Task: estimate the r²SCAN result for MoPt in P-6m2.
Answer: lowest zone-centre optic mode frequency (negative when imaginary) 147.3 cm-1, phonon resistivity ρph perpendicular to c at room temperature 10.61 μΩ cm, c-axis ρe-ph at room temperature 14.43 μΩ cm, EPC constant λ 0.714 and electronic mean free path at room temperature 7.002 nm

Task: estimate the evGW0@r2SCAN result for B5P2AsBi2 in C2 (at 5 GPa).
Answer: computed energy gap 1.54 eV

Task: estimate the r2SCAN+rVV10 result for BeAl2Te3Se in P1.
Answer: average volume per atom 27.0 Å³ per atom

Task: estimate the PET-MAD-S 1.6 (machine-learned potential) result for CuAuGa2S4 in I-4.
Answer: formation energy -0.59 eV per atom